{"formula": "hydroxylated wurtzite ZnO(10-10), with 3.0 terminal OH, 3.0 bridging OH and 3.0 H2O per nm² of surface", "case": "surface Zn atom (bonded to 3 O, and to S of the adsorbate; 1.4 Å below the adsorbate-free surface's top heavy atom) beside reacted EtSH (split into C2H5S (on Zn) and H2O (with OH from the slab, with no bond to the surface)), coverage 0.75 × 10¹⁴ cm⁻²", "xc": "r2SCAN ΔSCF on r2SCAN+rVV10 geometries", "remark": "its lab check passed, but had no case like this; its calibration, in a metal, may not carry over; other products may be lower", "Zn 2p3/2 BE (vs. E_vac of the adsorbate-free surface, one-point calibration to experiment) [eV]": 1025.74}
{"formula": "bare Al(111)", "case": "band of the twist of CH2 bonded to C and Ru (mixed with the rock of CH2 bonded to C and Ru; the lower in wavenumber of 2 such; one mode per cell) at the reacting site after the step Ru(dmbd)(CO)3 → Ru(dmbd)(CO)2* + CO* (dmbd = 2,3-dimethylbutadiene), 1.1 nm² cell", "xc": "rev-vdW-DF2", "remark": "such values missed their lab check in r2SCAN+rVV10; the product may have lower forms", "ω_harm [cm-1]": 754}
{"formula": "H3O⁺-assisted cleavage of the Si–N bond of Si(NHSiH3)F2-NHSiH3 (a Si3N4 model cluster) by H3PO4 in water", "case": "associative route in 1 M pre-associated etchant with 3 extra explicit solvent waters", "xc": "ωB97M-V/C-PCM//B3LYP-D4", "remark": "this method missed its lab check", "Gibbs free energy of the reactant complex relative to the separated reactants at 25 °C [kJ/mol]": 43.5, "first transition-state free energy referenced to the reactants at infinite separation (silicon–oxygen bond formation, 25 °C) [kJ/mol]": 52.4, "ΔG(INT1, adduct) at 25 °C relative to separated reactants [kJ/mol]": 26.7, "Gibbs free energy change from the separated reactants to the second intermediate, an adduct, at 25 °C [kJ/mol]": 10.7, "free energy of the product complex with respect to the isolated reactants at 25 °C [kJ/mol]": -43.8}
{"formula": "trigonal Ta2C (ditantalum carbide)", "sg": "P-3m1", "case": "Rh_{C} center", "xc": "PBEsol on r2SCAN geometries", "remark": "not checked against measurements", "heat of solution of rhodium (references: bulk Rh, diamond-phase carbon) [eV]": 6.32}
{"formula": "amorphous Ga2O3 (a-Ga2O3)", "case": "O atom (bonded to 3 Ga; 3.76 Å from the defect) at an O vacancy holding two H (charge +2; as one H on metal and a hydroxyl; the missing O was bonded to 3 Ga; nearest metals Ga at 1.7 Å, Ga at 2.1 Å, Ga at 2.9 Å, Ga at 3.3 Å and Ga at 3.4 Å)", "xc": "r²SCAN", "remark": "not checked against measurements; a learned potential made the glass; without the cell's charged background, about 0.2 eV higher per unit of positive charge; with the core hole its sign may differ", "initial-state O 1s core-level shift (CLS) from the mean O binding energy in the defect-free film [eV]": -0.09, "initial-state O 1s core-level binding energy shift relative to the same atom in the defect-free structure [eV]": 0.09}
{"formula": "a-HfO2 carrying 6.7 OH nm⁻², 3.3 nm⁻² of which were then replaced by F", "case": "recoil ejection of F from the surface, F atom 1.93 Å below the topmost atom, with 2 F-Hf bonds to the surface, recoil along the outward surface normal, 1.19 nm² cell, 0 K", "xc": "r2SCAN+rVV10 on r2SCAN geometries", "remark": "not checked against measurements; a learned potential made the glass", "ΔE for removal of neutral F to infinity (all atoms frozen) [eV]": 7.70}
{"formula": "MgO", "sg": "Fm-3m", "case": "N on O's site next to N on O's site, charge -1, spin 1/2, about D2h symmetry, nucleus: Mg with 5 O at 2.11 to 2.13 Å and 1 N at 2.12 Å, 2.12 Å from the atom with the most spin, mean of 4 alike", "xc": "r2SCAN on HSE06 geometries", "CQ(²⁵Mg) [MHz]": -4.17, "site spin magnetisation (Voronoi-cell integration) [electrons]": 0.014}
{"formula": "gallium zinc oxide (amorphous, 1 Ga per 1 Zn)", "case": "O vacancy holding one H (charge 0; as H on metal; the missing O was bonded to 2 Ga and 2 Zn; nearest metals Ga at 1.7 Å, Ga at 1.9 Å, Zn at 2.2 Å, Zn at 2.4 Å and Zn at 3.5 Å)", "xc": "HSE06 on r2SCAN geometries", "remark": "not checked against measurements; a learned potential made the glass; this form is never the stable one in HSE06", "second-moment width √M2 of the full In, Ga and H ESR hyperfine envelope [mT]": 90.2, "overall ESR hyperfine broadening from In, Ga and H nuclei (standard deviation σ, single dominant nucleus excluded) [mT]": 12.1, "spin-density participation ratio normalised to a cell of about 160 atoms": 0.040}